First-principles data

Ta4Pd3Au (Pm)
functional: r2SCAN+D3(BJ)-ATM
D(E) averaged from about 0.2 eV below to about 0.2 eV above E_F: 0.655 states/eV per atom

Mg6 Pt1 Rh2 (P-3m1)
functional: HSE
D(E) averaged from about 0.2 eV below to about 0.2 eV above E_F: 0.180 states/eV per atom